Computed values

[DFT-r2SCAN] beta-NaFeO2-type SnMgN2(001) slab (remark: may be polar): surface energy = 2.20 J/m²